amorphous InGaO_x (In/Ga = 1/2), O atom (bonded to 3 Ga; 3.08 Å from the defect) at an O vacancy with two H 3.5 and 4.1 Å away (charge 0; as two H on metals; the missing O was bonded to 1 In and 2 Ga; the metals nearest to the vacant site are Ga at 2.0 Å, In at 2.0 Å, Ga at 2.3 Å, In at 3.0 Å and In at 3.5 Å) | r2SCAN (remark: such values missed their lab check; a learned potential made the glass) | quadrupole coupling C_Q of ¹⁷O: 5.28 MHz | field-gradient asymmetry η: 0.42
a-InGaZnO (In:Ga:Zn = 3:1:1), O atom (bonded to 2 In and 2 Zn; to 2 In and 3 Zn without the defect; 3.54 Å from the defect) at interstitial H (charge +1; as a hydroxyl; nearest metals In at 2.4 Å, Zn at 2.5 Å, Zn at 2.6 Å, In at 2.6 Å and In at 2.6 Å) | HSE06 on r²SCAN geometries (remark: such values missed their lab check; a learned potential made the glass) | quadrupole coupling C_Q of ¹⁷O: 1.73 MHz
amorphous Ga2O3, O atom (of a hydroxyl; neighbours Ga at 1.91 Å (which has 5 O), Ga at 1.98 Å (6 O); H at 0.968 Å; 0.97 Å from the defect) at interstitial H (charge -1; as a hydroxyl; nearest metals Ga at 2.4 Å, Ga at 2.6 Å, Ga at 2.8 Å, Ga at 2.8 Å and Ga at 2.9 Å) | LAK on r²SCAN geometries (remark: such values missed their lab check; a learned potential made the glass; metals trap two of the electrons) | quadrupole coupling C_Q of ¹⁷O: -7.37 MHz | field-gradient asymmetry η: 0.51
amorphous GaZnO_x (Ga/Zn = 1/2), O atom (bonded to 2 Ga and 1 Zn; 2.76 Å from the defect) at an O vacancy (charge +2; the missing O was bonded to 1 Ga and 3 Zn; nearest metals Ga at 1.8 Å, Zn at 2.2 Å, Zn at 2.3 Å, Zn at 2.3 Å and Zn at 3.1 Å) | LAK on r²SCAN geometries (remark: such values missed their lab check; a learned potential made the glass) | quadrupole coupling C_Q of ¹⁷O: 4.43 MHz
amorphous InZnO_x (In/Zn = 1/2), O atom (bonded to 2 In and 2 Zn; 3.92 Å from the defect) at an O vacancy holding two H (charge +2; as one H on metal and a hydroxyl; the missing O was bonded to 1 In and 3 Zn; nearest metals Zn at 1.9 Å, Zn at 2.0 Å, In at 2.2 Å, Zn at 2.2 Å and Zn at 2.8 Å) | LAK on r²SCAN geometries (remark: such values missed their lab check; a learned potential made the glass) | quadrupole coupling C_Q of ¹⁷O: 0.89 MHz
amorphous InGaO_x (In/Ga = 2/1), O atom (bonded to 3 In and 1 Ga; 2.51 Å from the defect) at an O vacancy holding one H (charge +1; as H on metal; the missing O was bonded to 3 In and 1 Ga; nearest metals In at 2.2 Å, In at 2.2 Å, In at 2.2 Å, Ga at 2.3 Å and Ga at 4.0 Å) | r2SCAN (remark: such values missed their lab check; a learned potential made the glass) | quadrupole coupling C_Q of ¹⁷O: 3.11 MHz | field-gradient asymmetry η: 0.81
a-InGaZnO (In:Ga:Zn = 3:2:1), O atom (bonded to 1 In and 2 Ga; to 2 In and 2 Ga without the defect; 2.50 Å from the defect) at interstitial H (charge -1; as a hydroxyl; nearest metals In at 2.6 Å, Ga at 2.6 Å, In at 2.6 Å, In at 2.6 Å and Ga at 2.9 Å) | HSE06 on r²SCAN geometries (remark: such values missed their lab check; a learned potential made the glass; it may ionize in a larger cell; metals trap two of the electrons, and in HSE06 such forms are almost never as stable as charge +1) | quadrupole coupling C_Q of ¹⁷O: 5.37 MHz
amorphous GaZnO_x (Ga/Zn = 1/1), O atom (bonded to 1 Ga and 2 Zn at 1.83 to 1.93 Å), defect-free, quenched sample 7 | HSE06 on r²SCAN geometries (remark: such values missed their lab check; a learned potential made the glass) | quadrupole coupling C_Q of ¹⁷O: 6.15 MHz
amorphous In-Ga-Zn oxide (In:Ga:Zn = 1:4:1), O atom (bonded to 2 Ga and 1 Zn; 3.68 Å from the defect) at interstitial H (charge +1; as a hydroxyl; nearest metals Ga at 2.4 Å, In at 2.7 Å, Ga at 3.0 Å, Zn at 3.1 Å and Ga at 3.4 Å) | r2SCAN (remark: such values missed their lab check; a learned potential made the glass) | quadrupole coupling C_Q of ¹⁷O: 5.34 MHz | field-gradient asymmetry η: 0.26
a-InGaZnO (In:Ga:Zn = 2:3:1), O atom (bonded to 2 In and 1 Zn; 2.80 Å from the defect) at interstitial H (charge -1; as H on metal; nearest metals Ga at 1.7 Å, Zn at 1.8 Å, Ga at 2.7 Å, Ga at 3.1 Å and In at 3.2 Å) | LAK on r²SCAN geometries (remark: such values missed their lab check; a learned potential made the glass; usually not the lowest form at this charge) | quadrupole coupling C_Q of ¹⁷O: 6.08 MHz
amorphous InZnO_x (In/Zn = 2/1), O atom (bonded to 1 In and 2 Zn at 1.88 to 2.05 Å), defect-free, quenched sample 8 | r2SCAN (remark: such values missed their lab check; a learned potential made the glass) | quadrupole coupling C_Q of ¹⁷O: 4.70 MHz | field-gradient asymmetry η: 0.79
amorphous In-Ga oxide (In:Ga = 1:5), O atom (bonded to 3 Ga; 3.64 Å from the defect) at an O vacancy (charge 0; the missing O was bonded to 3 Ga; nearest metals Ga at 1.9 Å, Ga at 2.2 Å, Ga at 2.4 Å, Ga at 2.6 Å and Ga at 3.9 Å) | HSE06 on r²SCAN geometries (remark: such values missed their lab check; a learned potential made the glass; the sign means little, as η is near 1) | quadrupole coupling C_Q of ¹⁷O: 4.44 MHz
amorphous GaZnO_x (Ga/Zn = 2/1), O atom (bonded to 2 Ga and 1 Zn at 1.81 to 2.01 Å), defect-free, quenched sample 4 | r2SCAN (remark: such values missed their lab check; a learned potential made the glass) | quadrupole coupling C_Q of ¹⁷O: 5.21 MHz | field-gradient asymmetry η: 0.63
amorphous InGaO_x (In/Ga = 1/1), O atom (bonded to 3 In and 1 Ga; 3.43 Å from the defect) at interstitial H (charge +1; as a hydroxyl; nearest metals Ga at 2.5 Å, In at 2.7 Å, In at 2.7 Å, Ga at 2.8 Å and In at 3.1 Å) | r2SCAN (remark: such values missed their lab check; a learned potential made the glass; the sign means little, as η is near 1) | quadrupole coupling C_Q of ¹⁷O: -2.23 MHz | field-gradient asymmetry η: 0.92
a-InGaZnO (In:Ga:Zn = 2:1:3), O atom (bonded to 1 In and 2 Zn; 3.77 Å from the defect) at an O vacancy (charge +2; the missing O was bonded to 1 Ga and 2 Zn; nearest metals Zn at 2.0 Å, Ga at 2.4 Å, Zn at 2.7 Å, Zn at 2.8 Å and Ga at 3.3 Å) | LAK on r²SCAN geometries (remark: such values missed their lab check; a learned potential made the glass; includes a lasting rearrangement of the glass) | quadrupole coupling C_Q of ¹⁷O: 3.95 MHz
amorphous InZnO_x (In/Zn = 5/1), O atom (bonded to 4 In; 3.88 Å from the defect) at interstitial H (charge +1; as a hydroxyl; nearest metals Zn at 2.4 Å, In at 2.6 Å, Zn at 2.7 Å, In at 2.7 Å and In at 2.8 Å) | LAK on r²SCAN geometries (remark: such values missed their lab check; a learned potential made the glass) | quadrupole coupling C_Q of ¹⁷O: 2.31 MHz
amorphous In-Ga-Zn oxide (In:Ga:Zn = 4:1:1), O atom (bonded to 3 In and 1 Zn at 1.95 to 2.25 Å), defect-free, quenched sample 5 | r2SCAN (remark: such values missed their lab check; a learned potential made the glass) | quadrupole coupling C_Q of ¹⁷O: 4.54 MHz | field-gradient asymmetry η: 0.72
amorphous In-Ga-Zn oxide (In:Ga:Zn = 5:1:6), O atom (bonded to 1 In and 3 Zn; 3.16 Å from the defect) at an O vacancy holding two H (charge 0; as one H on metal and a hydroxyl; the missing O was bonded to 2 In and 1 Ga; nearest metals Ga at 1.9 Å, In at 2.3 Å, In at 2.5 Å, Zn at 3.2 Å and Zn at 3.8 Å) | LAK on r²SCAN geometries (remark: such values missed their lab check; a learned potential made the glass; it may ionize in a larger cell) | quadrupole coupling C_Q of ¹⁷O: -2.73 MHz
amorphous GaZnO_x (Ga/Zn = 5/1), O atom (neighbours Ga at 1.86 Å (which has 4 O), Ga at 1.89 Å (4 O), Ga at 1.98 Å (4 O); 1.81 Å from the defect) at an O vacancy (charge +2; the missing O was bonded to 3 Ga; nearest metals Ga at 1.8 Å, Ga at 2.4 Å, Ga at 2.6 Å, Ga at 2.9 Å and Ga at 3.3 Å) | HSE06 on r²SCAN geometries (remark: such values missed their lab check; a learned potential made the glass; includes a lasting rearrangement of the glass) | quadrupole coupling C_Q of ¹⁷O: 5.96 MHz | field-gradient asymmetry η: 0.38
a-InGaZnO (In:Ga:Zn = 10:1:1), O atom (bonded to 4 In; 3.92 Å from the defect) at interstitial H (charge -1; as H on metal; nearest metals In at 1.9 Å, In at 2.0 Å, Zn at 2.5 Å, In at 3.0 Å and In at 3.6 Å) | HSE06 on r²SCAN geometries (remark: such values missed their lab check; a learned potential made the glass; usually not the lowest form at this charge) | quadrupole coupling C_Q of ¹⁷O: 2.90 MHz
amorphous InGaZnO4 cooled from the melt at 3 K/ps, O atom (bonded to 1 In and 3 Zn at 1.85 to 2.13 Å), defect-free, quenched sample 6 | HSE06 on r²SCAN geometries (remark: such values missed their lab check; a learned potential made the glass; the sign means little, as η is near 1) | quadrupole coupling C_Q of ¹⁷O: 2.69 MHz
amorphous GaZnO_x (Ga/Zn = 1/5), O atom (bonded to 1 Ga and 2 Zn; 1.78 Å from the defect) at interstitial H (charge -1; as a hydroxyl; nearest metals Zn at 2.5 Å, Zn at 2.5 Å, Zn at 2.8 Å, Zn at 2.9 Å and Ga at 3.0 Å) | LAK on r²SCAN geometries (remark: such values missed their lab check; a learned potential made the glass; metals trap two of the electrons, and in HSE06 such forms are almost never as stable as charge +1; includes a lasting rearrangement of the glass) | quadrupole coupling C_Q of ¹⁷O: 3.01 MHz
amorphous In-Ga-Zn oxide (In:Ga:Zn = 5:1:3), O atom (bonded to 2 In and 2 Zn; 2.53 Å from the defect) at interstitial H (charge -1; as H on metal; nearest metals Zn at 1.7 Å, In at 1.9 Å, Zn at 2.5 Å, Ga at 2.9 Å and In at 3.2 Å) | LAK on r²SCAN geometries (remark: such values missed their lab check; a learned potential made the glass; usually not the lowest form at this charge) | quadrupole coupling C_Q of ¹⁷O: 3.67 MHz